DFT results

r2SCAN run on AuGa4IrSc2 [Amm2] finished: density of electronic states at ε_F = 0.36 per eV per atom